First-principles data

crystal & space group & system & theory & remark & result \\
\hline
clean Ru(0001) & - & band of the antisymmetric C-H stretch of CH3 bonded to N (2 modes per cell) at the reacting site before the step NMe2* → MeN=CH2* + H* (earlier: NMe2 is adsorbed alone), simulation cell of 1.0 nm² & PBEsol & - & mean bond distance of the stretching bonds 1.108 Å \\
SiHCl3* → SiHCl2* + Cl* on Si-terminated CoSi2(111) with 16.1 Si/nm² preadsorbed & - & A = 1.12 nm² & RPBE//rev-vdW-DF2 & not checked against measurements & ΔE of reaction with adsorbates at infinite separation -0.63 eV \\
O vacancy in the vicinity of the a-SiO2/a-HfO2 interface (model no. 2) & - & 1.2 Å into the amorphous SiO2 from interface 1, total charge 0, reaction: Si-Si + H2 → Si-H + H-Si & RPBE & one path at one site in one model; an end point may not be fully relaxed; may include a change elsewhere in the stack; not checked against measurements & forward reaction barrier 2.62 eV \\
baddeleyite-type HfO2 & - & pair made of a Ta substitutional on Hf and a N substitutional on O, at the O site with 3 Hf neighbors (average distance 2.08 Å), spin moment 0 μB in the +2 charge state and 1 μB in the +1 charge state & HSE06 & one charge is never the lowest (negative U); a lower electronic state was found; such energies were too low in their lab check & E_em^vert (e⁻ capture, initial q = +2) 0.54 eV \\
ordered Hf0.5Zr0.5O2 & No. 7 & Cr substitutional on Hf, polar orthorhombic phase, Hf and Zr in alternate (001) planes, charge -1, spin 3/2, about C1 symmetry, nucleus: Zr with 7 O at 2.04 to 2.27 Å, 3.36 Å from the atom with the most spin & HSE06 & hardly checked against measurements for such a metal; the isotropic part is numerically unsure by about 3 MHz; the isotropic part lacks core polarization & ⁹¹Zr principal hyperfine coupling constant of smallest magnitude -2.03 MHz; intermediate-magnitude principal value of the ⁹¹Zr hyperfine tensor -2.24 MHz; largest-magnitude principal value of the ⁹¹Zr hyperfine tensor -3.01 MHz \\
gaseous Ti(OMe)4(SMe2) & - & name: (dimethyl sulfide)tetramethoxotitanium & B2GP-PLYP-D3(BJ)//ωB97X-D3(BJ) & not checked against measurements & vertical ionization potential 8.60 eV; adiabatic ionization energy 7.58 eV; adiabatic electron affinity EA_ad 0.25 eV; vertical detachment energy of the anion 0.93 eV \\
dissociation of adsorbed SiH2Cl2 into adsorbed SiHCl2 and adsorbed H on the Si-terminated (011) surface of PtSi (b < a < c setting) precovered with 5.1 F per nm² & - & A = 1.58 nm² & r²SCAN+rVV10//rev-vdW-DF2 & the same calculation in rev-vdW-DF2 missed its lab check on clean surfaces' barriers; it binds differently on the clean surface & ΔΔE_TS (covered − clean, each vs. gas phase) 0.14 eV \\
boron interstitial in amorphous Ta40W35Si25 & - & initial guess: largest voids, structure relaxed, mean across sites & r2SCAN & this method missed its lab check; a learned potential made the glass; the glass settled further at some sites; single hops understate the barrier to diffusion & activation energy of the lowest-barrier elementary jump 0.93 eV; dissolution energy at the saddle point of the lowest-barrier hop, relative to bulk B 0.40 eV \\
parallel bilayer of MoSi2N4 midway between AbBcBbA BcCaCcB and AbBcBbA CaAbAaC stacking & - & P_⊥ = 8 GPa, sites bottom → top, anions uppercase & r²SCAN+rVV10 & not checked against measurements & energy (enthalpy) relative to AbBcBbA BcCaCcB stacking 38.20 meV per unit cell; vertical distance between the nearest atomic planes of adjacent layers 2.667 Å \\
OH-terminated α-cristobalite SiO2(101) with 4.9 single Si-OH groups per nm² & - & band of the symmetric Si-C stretch of CH3 bonded to Si (one mode per cell) at the reacting site after the step O-H* + SiMe3(NMe2) → O-SiMe3* + HNMe2, simulation cell of 1.6 nm² & rev-vdW-DF2 & not checked against measurements; the product may have lower forms; less sure, as it couples to atoms that were held & absolute IR intensity A per cell (E-field perpendicular to the surface) 4.0 km/mol \\
Si & - & pair made of S on a lattice site and Bi on a lattice site, charge 0, spin 1/2, about Cs symmetry, nucleus: S with 3 Si at 2.30 to 2.33 Å, part of the defect, 2.33 Å from the atom with the most spin & r²SCAN on HSE06 geometries & probably depends on the cell's size; the isotropic part lacks core polarization & ³³S Fermi contact hyperfine coupling 143 MHz; b(³³S) [A∥ = a + 2b] 3.35 MHz \\
clean monoclinic ZrO2(001) surface & - & etch step CH3F(g) → CH3 (on 1 O) + F (on 2 Zr) (CH3F breaking its C-F bond), in-plane cell area of 1.07 nm² & rev-vdW-DF2//r²SCAN+rVV10 & not checked against measurements; the surface is metastable, as it has a lower form & ΔE_ads prior to reaction (< 0 when bound) -0.73 eV; ΔE (separated reactants → product) -2.44 eV \\
GaN & - & pair made of an As substitutional on N and an As substitutional on N, charge +1, spin 1/2, about Cs symmetry, nucleus: Ga with 4 N at 1.95 to 1.96 Å, 3.31 Å from the atom with the most spin, mean of 2 alike & HSE06 & the isotropic part lacks core polarization & principal value of A(⁶⁹Ga) closest to zero -5.49 MHz; gallium-69 hyperfine parameter along the principal axis of second-strongest coupling -7.63 MHz; ⁶⁹Ga principal hyperfine coupling constant (largest in magnitude) -8.21 MHz \\
dissociation of adsorbed N2O into adsorbed N2 and O on PF3-precovered Rh(111) (3.0 PF3 per nm²) & - & A = 1.01 nm² & RPBE//rev-vdW-DF2 & not checked against measurements & ΔE of reaction with adsorbates at infinite separation -2.24 eV \\
orthorhombic-phase Hf0.5Zr0.5O2 with TiN(111) top and bottom electrodes and 5.6 O atoms added per nm² & - & Ti atom (bonded to 3 N at 2.01 to 2.09 Å, 2 O at 2.11 to 2.36 Å and 1 F at 2.56 Å; bonded to the added F; in the electrode's outer plane that the polarization points towards) at interstitial F (2.4 Å into the orthorhombic Hf0.5Zr0.5O2 from the electrode's outer plane that the polarization points towards) in a stack & r2SCAN & one small model of the interface; the oxide has a head-to-head domain wall & ground-state Bader charge of Ti 1.74 e \\
the reaction Al(CH3CH(CH2)CH3)* → Al* + CH3CH(CH2)CH3* on Al/Cu-terminated η2-CuAl(001) (axes b < c < a) & - & - & rev-vdW-DF2 & this method puts whole depositions too far uphill & ΔE of reaction with adsorbates at infinite separation -0.25 eV \\
monoclinic (P21/c) Hf0.5Zr0.5O2 with La on 6.25% of the cation sites and Ta on 6.25% of the cation sites & - & clamped to the polar phase's (001) plane at 0% biaxial strain, in its own lowest orientation, one quasi-random Hf14Zr14La2Ta2O64 cell & r²SCAN+rVV10 & not checked against measurements & energy relative to the polar o-phase (Pca2_1) film -15.1 meV per formula unit \\
amorphous In-Zn mixed oxide with a molar In-to-Zn ratio of 2:1 & - & H atom (neighbours In at 1.87 Å (which has 5 O), In at 1.99 Å (5 O); nearest O at 2.45 and 2.66 Å) at an O vacancy holding one H (charge +1; as H on metal; the missing O was bonded to 4 In; nearest metals In at 1.9 Å, In at 2.1 Å, In at 2.4 Å, In at 2.6 Å and In at 3.3 Å) & HSE06 on r²SCAN geometries & such values missed their lab check, which had only other elements; a learned potential made the glass & ²H NMR quadrupolar coupling parameter C_Q 0.059 MHz; quadrupolar asymmetry parameter η_Q 0.13 \\
Pt(111)/w-Al0.67Sc0.33N(0001)/Pt(111) capacitor in short circuit & - & 8 cation planes thick, ordered alloy with zigzag chains of the rarer cation, fcc Pt strained to fit the film, abrupt single-domain model, polarized from bottom to top, with one added H atom in the layer of cation plane 3 from the bottom, one per 55 Å², neutral cell & RPBE on r²SCAN+rVV10 geometries & not checked against measurements & incorporation energy of the added H relative to H2 at 0 K, uncorrected 0.56 eV \\
In2O3 with an amorphous structure & - & In atom (bonded to 5 O; 3.51 Å from the defect) at interstitial H (charge -1; as H on metal; nearest metals In at 1.9 Å, In at 2.1 Å, In at 2.9 Å, In at 3.3 Å and In at 3.4 Å) & r2SCAN & such values missed their lab check, which had only other elements; a learned potential made the glass; usually not the lowest form at this charge; the sign means little, as η is near 1 & ¹¹⁵In quadrupole coupling C_Q (eQV_zz/h) 142 MHz; quadrupolar asymmetry parameter η_Q 0.98 \\
α-Al2O3 & No. 167 & pair made of an Y substitutional on Al and a Mg substitutional on Al, global-minimum configuration found for each charge state & DD-r²SCAN & the supercell may bias an open shell's anisotropy; not checked against measurements & slope of the defect formation energy versus biaxial strain in the (001) plane (tensile positive) for charge state 0 -562 meV/%; strain derivative of the defect formation energy for uniaxial stress along [100] (tensile strain positive), charge state 0, minimum over defect orientations -231 meV/%; maximum ∂E_form/∂ε over orientations, uniaxial tension along [100] with lateral relaxation, charge state 0 -170 meV/% \\
4H-SiC & - & pair made of a vacancy on the Si sublattice and a S substitutional on C, 4H polytype, charge 0, spin 1, on the hexagonal site of C and the hexagonal site of Si, about Cs symmetry, nucleus: C with 3 Si at 1.83 Å, with the most spin, mean of 2 alike & HSE06 & - & ¹³C hyperfine A-tensor eigenvalue closest to zero 30.8 MHz; middle principal component of the carbon-13 HFC tensor (ordered by magnitude) 31.5 MHz; A(¹³C) principal value (largest in magnitude) 106 MHz; core-polarization correction to the ¹³C Fermi-contact hyperfine coupling -28.5 MHz \\
AlH(CH3)2* ⟶ AlH(CH3)* + CH3* on Al/Ni-terminated NiAl(110) with an acetylacetonate areal density of 2.4 per nm² & - & 1.64 nm² cell, acac: acetylacetonate & r²SCAN+rVV10//rev-vdW-DF2 & the same calculation in rev-vdW-DF2 missed its lab check on clean surfaces' barriers; an adsorbed state may be short-lived & barrier height from the adsorbed reactant to the transition state 0.31 eV \\
a shorted capacitor of wurtzite Zn0.67Mg0.33O (0001) between Pd(111) electrodes & - & 8 cation planes thick, ordered alloy with zigzag chains of the rarer cation, fcc Pd strained to fit the film, abrupt single-domain model & r²SCAN+rVV10 & not checked against measurements & lowest eigenvalue of the in-plane strain tensor of the electrode matched to the film (tension positive) 1.7 %; major principal strain imposed on the electrode to fit the film (positive in tension) 1.7 % \\